Calculated properties

At the DFT-r2SCAN level, Ta₂N₃ (P4̄m2, No. 115) shows a smallest principal value of ħω_p of 2.09 eV, an α_sol (flat surface) of 60 %, a plasmonic FOM (−Re ε/Im ε) at 633 nm of 0.00 and a reflectivity at 633 nm of 29 %.